Sn6SiGe5 in Cm was studied in GFN1-xTB (tight binding), where its mean atomic volume equals 28.0 Å³/atom.